First-principles data

calcium aluminum selenide (Ca₃Al₂Se₆) (space group R3)
functional: HSE12s
theoretical Eg^dir: 2.488 eV